crystal, space group, system, method, remark, result
tetragonal ordered CoGa0.8Al0.2, P4/mmm, -, HSE06 hybrid DFT, without LO-TO splitting, ω_max(Γ) 393 cm⁻¹
hexagonal PdSrO3, P63/mmc, in the unit cell of BaPdO3, SCAN, -, computed bandgap energy 1.8 eV
rhombohedral ZnScInO4, R3m, (0001) plane strained biaxially by -2%, r2SCAN meta-GGA, -, electron effective mass 0.29 m0
tetragonal Fe3RuTa4, P4/mmm, -, r2SCAN meta-GGA, -, formation energy from the elements -0.1 eV/atom
post-perovskite PtCaO3, -, -, TASK, -, computed bandgap energy 1.7 eV
orthorhombic ordered Cd0.25Hg0.75Se0.5Te0.5, Cmm2, in the unit cell of MgHg3Se2Te2, r2SCAN meta-GGA, -, mean nearest-neighbour (NN) spacing 2.703 Å; average of the 4 shortest interatomic distances from the Cd site 2.735 Å
tetragonal Mg2BaP2, I4/mmm, -, B3PW91, -, computed bandgap energy 1.8 eV
hexagonal PdLa2As2, P63/mmc, -, optB88-vdW, -, electronic density of states near the Fermi level (within about 0.2 eV) 0.214 states/eV per atom
orthorhombic Pd3Pt3Y2, Pmmm, in the unit cell of Sc2Pt3Pd3, DFT (PBEsol), -, electronic density of states near the Fermi level (within about 0.2 eV) 0.684 states/eV per atom
trigonal Nb2SrS6, P-31m, -, BLYP, doubtful, electron effective mass 1.58 m0
trigonal AgScSe2, P-3m1, (10-10) plane strained biaxially by +0.75%, r2SCAN meta-GGA, -, computed bandgap energy 0.9 eV
monoclinic Pt2TaHfS8, P2/m, -, rev-vdW-DF2, -, formation energy from the elements -0.9 eV/atom
LiAgAl2Se4, I-4, -, HSE06 hybrid DFT, -, computed smallest direct gap 3.179 eV; G_VRH 19.81 GPa; E_Hill 52.10 GPa; elastic tensor component C11 65.74 GPa; elastic tensor component C12 34.83 GPa; elastic tensor component C13 40.00 GPa
orthorhombic BiAg3Se4, Pmm2, -, SOGGA, -, electronic density of states near the Fermi level (within about 0.4 eV) 0.669 states/eV per atom
orthorhombic CoMg3O4, Cmmm, -, AM05, -, maximum local spin moment 2.529 μB
SnSeTe, C2/m, +1% biaxial strain in the (100) plane, DFT (PBEsol), -, longest Te–X distance (X = first-shell neighbor) 3.256 Å; perpendicular strain ε_⊥ along the (100) normal -1.524 %
tetragonal AlTl8, I4/mmm, -, PET-OMat-S (machine-learned potential), -, frequency of the lowest Γ-point optical mode (negative values denote imaginary frequencies) 20.33 cm⁻¹
tetragonal Rh2CoFe5, I4/mmm, (001) plane strained biaxially by -0.75%, r2SCAN meta-GGA, -, electronic density of states near the Fermi level (within about 0.2 eV) 0.280 states/eV per atom; near-E_F spin polarization -8.85 %; maximum local spin moment 3.195 μB; strain energy E_s 1.355 meV per atom; half-trace of the in-plane stress tensor (compression negative) -2.277 GPa
Nb6NiPt, Pm-3, -, DFT (PBEsol), without LO-TO splitting, ω_max(Γ) 270 cm⁻¹
monoclinic In5BP4Sb2, Pm, -, r2SCAN meta-GGA, -, average of the 4 shortest interatomic distances from the B site 2.289 Å
hexagonal SrHOCl, P63mc, -, AM05, doubtful: it includes the strain energy of another functional's geometry, energy per atom referenced to the C2/m structure -5.94 meV per atom
LaSO, Cmce, -3.6% biaxial strain in the (010) plane, r2SCAN meta-GGA, -, electron effective mass 0.67 m0
tetragonal GaFe4Sc5, P4/mmm, -, PET-OMat-S (machine-learned potential), -, G_VRH 41.39 GPa; E_Hill 105.5 GPa; elastic tensor component C11 131.4 GPa; elastic tensor component C12 44.89 GPa; elastic tensor component C13 51.95 GPa; elastic tensor component C33 143.1 GPa
rhombohedral CuIn5Se6S2, R3m, in the unit cell of Sc5CuSe6S2, DFT (PBEsol), -, electronic density of states near the Fermi level (within about 0.4 eV) 0.228 states/eV per atom
Ca3LaTe4, Cmmm, -, r2SCAN meta-GGA, -, cell volume per atom 33 Å3/atom
monoclinic Pb2BaCs2Te4, C2/m, +1.2% shear deformation between [001] and [010], HSE06 hybrid DFT, -, computed smallest direct gap 1.430 eV; m_h* (harmonic average over directions) 0.958 m0; strain energy E_s 0.113 meV per atom; shearing stress 0.067 GPa
rhombohedral Fe3CdO4, R-3m, -, HSE06 hybrid DFT, -, maximum local spin moment 3.492 μB
anti-CdCl2-type caesium oxide, -, (0001) plane strained biaxially by +3%, DFT-LDA, without LO-TO splitting, ω_max(Γ) 300 cm⁻¹
Fe2Pd3Pt2Ni, Pmm2, -, DFT-LDA, -, near-E_F spin polarization -42.15 %; maximum local spin moment 2.969 μB
orthorhombic PbTlI2Br, Pmmm, under 2 GPa pressure, r2SCAN meta-GGA, -, cell length a 4.171 Å; length of lattice vector b 5.619 Å; lattice parameter c 8.360 Å; calculated density 6.316 g/cm^3; mean nearest-neighbour (NN) spacing 3.182 Å; minimum first-shell coordination distance d_min of Br 2.809 Å
trigonal Pb2GaLiO6, P-31m, -, r2SCAN meta-GGA, -, computed bandgap energy 0.0 eV
Ga3B3As4Bi2, P3m1, +1.5% uniaxial strain along [11-20], PET-OMAD-S (machine-learned potential), -, strain energy E_s 1.560 meV per atom; σ_uniaxial (tensile > 0) 1.622 GPa